Simulation summary

structurally distorted (100)-oriented cubic TaN with a bare surface, Sn atom (bonded to 4 N, and to N of the surface) of intact adsorbed Sn(NMe2)4, surface concentration Γ = 0.65 nm⁻² by PBEsol ΔSCF on r2SCAN+rVV10 geometries (remark: its lab check passed, but had no case like this; the thin slab distorts; the surface is metastable, as it has a lower form; the slab is probably too thin, so it may be 0.4 eV off; its calibration, in a metal, may not carry over; at best metastable, as a reacted form is lower) -> Sn 3d5/2 core-level binding energy relative to E_F (calibrated against one experimental peak) 486.44 eV
aluminium nitride (AlN) (P6₃mc), interstitial magnesium at an undissociated basal-plane screw dislocation, Burgers vector 1/3⟨11-20⟩, line along ⟨11-20⟩, core structure: shuffle set, in the middle of a six-membered ring, one defect per 12.4 Å of line by r2SCAN meta-GGA (remark: not checked against measurements) -> charge transition level ε(+2/+1) at the dislocation core, relative to the bulk VBM 1.63 eV, charge transition level ε(+1/0) at the dislocation core, relative to the bulk VBM 2.48 eV, charge transition level ε(0/-1) at the dislocation core, relative to the bulk VBM 4.32 eV, bulk defect level (+2/0) above E_v 4.27 eV, bulk defect level (0/-2) above E_v 4.89 eV